Simulation summary

| Crystal | Symmetry | Case | Method | Result |
|---|---|---|---|---|
| V3 W2 | I4/mmm | - | DFT (PBEsol) | density of states within about 0.2 eV of the Fermi level 1.022 states/eV per atom; shear modulus (Hill average) 50.85 GPa; Young's modulus (Hill average) 142.7 GPa; elastic constant C11 363.6 GPa; elastic constant C12 180.2 GPa; elastic constant C13 189.6 GPa |
| As2 Ba1 O11 V2 | R-3m | lattice fixed to that of BaTa2As2O11 | HSE06 hybrid DFT | calculated smallest direct gap 1.534 eV |
| Ca1 Ga3 Ir1 | I4mm | - | HSE06 hybrid DFT | calculated band gap 0.0 eV |
| Cr1 Cu1 Si2 Te6 | R3 | - | optPBE-vdW | calculated band gap 0.0 eV |